Computed values

According to r2SCAN, P(i) in HfO2 (hafnium(IV) oxide) in Pca21 (remark: the guest may have taken a host atom's site) has a Q_Bader(P), q = -3 of -1.34 e.